DFT results

When orthorhombic HfNbPt14 (space group Cmmm) is calculated with GFN1-xTB (tight binding) (remark: doubtful: it includes the strain energy of another functional's geometry), the alloy formation enthalpy from the I4/mmm parent compounds HfPt7 and NbPt7 is -60.69 meV per atom.